Computed values

monoclinic CuCo (C2/m) | DFT-LDA | DOS near E$_F$ (about ±0.2 eV) 0.942 states/eV per atom | mean Fermi velocity ⟨v$_F$⟩ 2.785 10⁵ m/s | electron spin polarization in an energy window around E$_F$ -61.55 % | largest atomic spin magnetic moment 1.488 μB
rhombohedral Ti$_2$CN (R$\bar{3}$m), at 7.5 GPa | GGA-PBEsol | DOS near E$_F$ (about ±0.2 eV) 0.313 states/eV per atom | mean Fermi velocity ⟨v$_F$⟩ 6.282 10⁵ m/s